First-principles data

Crystal & Space group & Case & Method & Formation energy [eV] \\
\hline
Ge4SnSiN8 & R3m & neutral N vacancy (next to 2 Ge, 1 Si and 1 Sn), 28-atom cell, from the pure elements & MACE-MPA-0+D3(BJ) (machine-learned potential) & 2.61 \\